DFT results

r²SCAN predicts that the (0001) surface of ScW3N6 in P63/mcm, hexagonal has a surface energy of 1.28 J/m².
r²SCAN predicts that the (11-23) surface of Cu6Ge in R-3m, rhombohedral has a surface energy of 1.48 J/m².